First-principles data

[HSE06 on r2SCAN geometries] InAs (F-43m), fully relaxed (001)[110] shear deformation (remark: the same calculation in r2SCAN missed its lab check): estimated ideal shear strength (ISS) at the peak strain from r2SCAN = 8.25 GPa
[DFT (PBEsol)] Si (P63/mmc), hexagonal-diamond structure, in shear on (10-10) along [-12-10], other stresses relaxed (remark: the same calculation in r2SCAN missed its lab check): theoretical shear strength at the first true-stress peak = 8.34 GPa
[RPBE] TaC (Fm-3m), fully relaxed (111)[11-2] shear deformation (remark: the same calculation in r2SCAN missed its lab check; in r2SCAN an instability sets in before the peak): theoretical shear strength at the first true-stress peak = 53.2 GPa
[DFT (PBEsol)] Ru (Fm-3m), fully relaxed (001)[110] shear deformation (remark: the same calculation in r2SCAN missed its lab check; in r2SCAN an instability sets in before the peak): theoretical shear strength at the first true-stress peak = 38.0 GPa